Simulation summary

Crystal; Space group; Theory; Result
LiPbCrO4; Imma; r2SCAN+U; "principal component of the electric field gradient at the chromium site -1.08 ×10²¹ V/m²; EFG asymmetry parameter η at the Cr site 0.38; magnitude of CQ(Cr) 3.91 MHz; Cr NQR frequency ν_NQR (highest line) 2.00 MHz"
elpasolite K₂NaInF₆; -; r²SCAN; "C11 97.9 GPa; C12 20.7 GPa; C44 19.4 GPa"
TaOs₃Be₈; P3m1, #156; r²SCAN; "DOS at the Fermi level (SOC included) 0.22 per eV per atom; E_coh with spin-orbit coupling 5.51 eV per atom"
Y₅Rh₂Te; I4/mcm, #140; r²SCAN; "C11 95.1 GPa; C12 44.9 GPa; C13 58.5 GPa; C33 65.9 GPa; C44 30.8 GPa; C66 20.8 GPa"